Calculated properties

beta-Ga₂O₃ in #12, S–vacancy defect pair (S_{O}–V_{Ga}), 4 O around the Ga site (mean 1.84 Å) and 3 Ga around the O site (mean 1.87 Å), M = 0 μ_B for charge +3, 1 μ_B for charge +2 by HISS (remark: it has rearranged away from the named sites; the same atoms are lower as another defect; one charge is never the lowest (negative U); this method missed its lab check) -> (+3/+2) level relative to the valence band maximum 4.15 eV, (+3/+2) level's depth below the conduction band minimum 1.24 eV
substitutional C at one Te site next to a vacant Te site in the same Te plane of freestanding single-layer 2H-MoTe₂ by hybrid DFT (HSE06) (remark: such values missed their lab check) -> (+1/0) level relative to the valence band maximum 0.00 eV, (+1/0) level's depth below the conduction band minimum 1.57 eV, (+1/0) transition level referenced to vacuum -5.22 eV, (0/-1) level relative to the valence band maximum 0.92 eV, (0/-1) level's depth below the conduction band minimum 0.65 eV, (0/-1) transition level referenced to vacuum -4.30 eV
InAlP2 in P-4m2, interstitial Fe by hybrid DFT (HSE06) (remark: a lower state may be missing; less sure for a partly filled d or f shell; this method missed its lab check) -> (+2/+1) level relative to the valence band maximum 0.76 eV, (+2/+1) level's depth below the conduction band minimum 1.50 eV, (+1/0) level relative to the valence band maximum 1.95 eV, (+1/0) level's depth below the conduction band minimum 0.32 eV
Au-atom interstitial in amorphous SiCN:H film material with hydrogen concentration of 39 at.%, ensemble mean over amorphous models, lowest-energy site in each by PBEsol on r2SCAN geometries (remark: not checked against measurements; the glass is a bond-switching model) -> (+1/-1) level relative to the valence band maximum 1.34 eV
diamond cubic Si in Fd-3m, S on Si's site next to interstitial F, net spin 0 μB at charge +1 and 1 μB at charge 0 by DD-r2SCAN (remark: it has rearranged away from the named sites) -> (+1/0) level relative to the valence band maximum 1.03 eV, (+1/0) level's depth below the conduction band minimum 0.12 eV
zinc-blende CdTe in #216, Ru atom occupying a Cd lattice site by hybrid DFT (HSE06) (remark: spin-orbit coupling matters here, and is left out; less sure for a partly filled d or f shell) -> (+1/0) level relative to the valence band maximum 0.48 eV, (+1/0) level's depth below the conduction band minimum 1.10 eV, (0/-1) level relative to the valence band maximum 0.99 eV, (0/-1) level's depth below the conduction band minimum 0.59 eV
HfZrO4 in P21, Rh on Hf's site, an ordered alloy by DD-RSH-CAM (remark: not converged with the cell's size; less sure for a partly filled d or f shell; the carriers may be the host's own; a charge may not be stable) -> (+3/+2) level relative to the valence band maximum 0.49 eV, (+3/+2) level's depth below the conduction band minimum 6.23 eV
rhombohedral BaTiO₃, S atom occupying an O lattice site by hybrid DFT (HSE06) (remark: the host's gap is unsure) -> (+4/+2) level relative to the valence band maximum 1.49 eV, (+4/+2) level's depth below the conduction band minimum 2.67 eV, (+2/0) level relative to the valence band maximum 1.60 eV, (+2/0) level's depth below the conduction band minimum 2.56 eV
α-Al₂O₃ in #167, Si atom occupying an Al lattice site, net spin moment: 0 μB for charge -1, 1 μB for charge -2 by DFT (r2SCAN) (remark: it has rearranged away from the named sites; this method missed its lab check) -> (-1/-2) level relative to the valence band maximum 6.87 eV, (-1/-2) level's depth below the conduction band minimum 0.28 eV
B-Nb2O5 in C2/c, interstitial W by DD-RSH-CAM (remark: a lower state may be missing; spin-orbit coupling matters here, and is left out; less sure for a partly filled d or f shell; an unsure finite-size correction; the guest may have taken a host atom's site; this method missed its lab check) -> (+6/+5) level relative to the valence band maximum 3.12 eV, (+6/+5) level's depth below the conduction band minimum 1.70 eV
zinc-blende InP in #216, Au atom occupying an In lattice site, lowest-energy configuration for each charge state by hybrid DFT (HSE06) -> (-1/-2) level relative to the valence band maximum 0.84 eV, pressure dependence of the (-1/-2) level above E_V, d(E_T − E_V)/dP 13 meV/GPa, pressure coefficient of E_C − ε(-1/-2) 76 meV/GPa
Ga3AlP4 in P-43m, Si on P's site, an ordered alloy by DD-RSH-CAM (remark: not converged with the cell's size; this method missed its lab check) -> (0/-1) level relative to the valence band maximum 0.34 eV, (0/-1) level's depth below the conduction band minimum 2.04 eV
InAl₃P₄ in #215, Nb atom occupying an In lattice site, alloy with ordered site occupancies by G0W0@r2SCAN + r2SCAN relaxation energies (remark: less sure for a partly filled d or f shell; the host's gap may be too narrow; not converged with the cell's size; not checked against measurements) -> (+2/+1) level relative to the valence band maximum 0.61 eV
GaAl₃P₄ in #215, Si atom occupying an Al lattice site, alloy with ordered site occupancies by r2SCAN with HSE06 band edges + a hydrogenic model with r2SCAN's band mass (remark: this method missed its lab check) -> (+1/0) level relative to the valence band maximum 2.16 eV, (+1/0) level's depth below the conduction band minimum 0.15 eV
Se-site Nb in free-standing 2H-MoSe₂ single layer by dielectric-dependent range-separated hybrid r2SCAN (remark: such values missed their lab check) -> (+1/0) level relative to the valence band maximum 1.13 eV, (+1/0) level's depth below the conduction band minimum 1.30 eV, (+1/0) transition level referenced to vacuum -4.85 eV, (0/-1) level relative to the valence band maximum 2.27 eV, (0/-1) level's depth below the conduction band minimum 0.16 eV, (0/-1) transition level referenced to vacuum -3.71 eV
cubic Y2O3 in Ia-3, Ge on Y's site, on the Y site with 6 O neighbours at a mean 2.28 Å, net spin 0 μB at charge -1 and 1 μB at charge -2, in a metastable form at charge -1 by DD-r2SCAN -> (-1/-2) level relative to the valence band maximum 5.54 eV, (-1/-2) level's depth below the conduction band minimum 1.28 eV
anatase TiO₂ in #141, Mo atom occupying a Ti lattice site by DD-RSH-CAM (remark: less sure for a partly filled d or f shell) -> (+2/+1) level relative to the valence band maximum 3.09 eV, (+2/+1) level's depth below the conduction band minimum 1.57 eV
Bi3SbTe6 in R-3m, P on Te's site, an ordered alloy, on the 6c site with 3 Bi neighbours at a mean 3.07 Å by DD-RSH-CAM + a hydrogenic model with r2SCAN's band mass (remark: spin-orbit coupling matters here, and is left out; this method missed its lab check) -> (0/-1) level relative to the valence band maximum 0.00 eV, (0/-1) level's depth below the conduction band minimum 0.56 eV
wurtzite AlN in P63mc, Ca on Al's site next to Ge on Al's site, in its lowest form at each charge by DD-r2SCAN (remark: not checked against measurements) -> (+1/0) level relative to the valence band maximum 1.23 eV, pressure dependence of the (+1/0) level above E_V, d(E_T − E_V)/dP 1 meV/GPa, pressure coefficient of E_C − ε(+1/0) 42 meV/GPa
Si₂CN₄ in #41, Er atom occupying a C lattice site by r2SCAN with HSE06 band edges (remark: the carriers may be the host's own; a charge may not be stable; the host's gap may be too narrow; this method missed its lab check; 4f levels left out) -> (-1/-2) level relative to the valence band maximum 4.34 eV, (-1/-2) level's depth below the conduction band minimum 1.43 eV
macedonite (PbTiO₃), K interstitial by DD-RSH-CAM (remark: a lower state may be missing; this method missed its lab check) -> (+1/0) level relative to the valence band maximum 2.81 eV, (+1/0) level's depth below the conduction band minimum 1.05 eV
GaAlSb₂ in #115, Re atom occupying a Ga lattice site, alloy with ordered site occupancies by DD-RSH-CAM (remark: spin-orbit coupling matters here, and is left out; less sure for a partly filled d or f shell; a charge may not be stable) -> (0/-1) level relative to the valence band maximum 1.13 eV, (0/-1) level's depth below the conduction band minimum 0.03 eV
ferroelectric LiNbO3 in R3c, Ir on Li's site by hybrid DFT (HSE06) (remark: spin-orbit coupling matters here, and is left out; less sure for a partly filled d or f shell; the host's gap is unsure) -> (+2/-2) level relative to the valence band maximum 4.23 eV, (+2/-2) level's depth below the conduction band minimum 0.90 eV, (-2/-4) level relative to the valence band maximum 4.72 eV, (-2/-4) level's depth below the conduction band minimum 0.41 eV
α-quartz SiO2 in P3221, Mg on Si's site next to a vacancy of O, net spin 0 μB at charge +2 and 1 μB at charge +1, in a metastable form at charge +1 by DD-r2SCAN (remark: it has rearranged away from the named sites; an unsure charge correction) -> (+2/+1) level relative to the valence band maximum 3.18 eV, (+2/+1) level's depth below the conduction band minimum 7.40 eV